Experimentally, P4O10 (phase not stated) has a density of 2300 kg/m³ (298 K) and a cohesive energy of 6734.3 kJ/mol (enthalpy of atomisation at 298 K). r2SCAN meta-GGA predicts that monoclinic phosphoric anhydride in C2, monoclinic has a mass density of 2.71 g cm⁻³, a ΔE vs. competing phases of 40 meV/atom and a cohesive energy of 5.05 eV/atom.
r2SCAN+DMFT at 600 K with a fixed double counting, paramagnetic predicts that FePdAs in P21/m (double counting: fixed, bands: r2scan, kelvin: 600) has a DMFT bandgap Eg in the PM phase of 0.0 eV, a maximum single-axis long-lived local moment of the paramagnetic phase from DMFT of 1.45 μB and a highest DMFT-calculated instantaneous local moment along the quantization axis of 2.19 μB.